First-principles data

We ran r²SCAN on Cs3Mn4P3Cl2 (P4/mmm) and found that its density is 4.15 g/cm³, its energy above competing phases is 1 meV/atom and its cohesive energy is 3.50 eV/atom.
We ran GGA-PBE on Ce3B14 (#65) and found that its density is 5.29 g/cm³, its energy above competing phases is 112 meV/atom, its cohesive energy is 6.39 eV/atom and its states at Fermi level is 0.61 per eV per atom.
We ran r²SCAN on CuNi4Eu (#65) and found that its density is 8.96 g/cm³, its energy above competing phases is 25 meV/atom, its cohesive energy is 4.22 eV/atom and its states at Fermi level is 1.46 per eV per atom.
When CsNiO2 (Cmce) is calculated with r2SCAN+U, the density is 4.92 g/cm³ and the energy above competing phases is 47 meV/atom.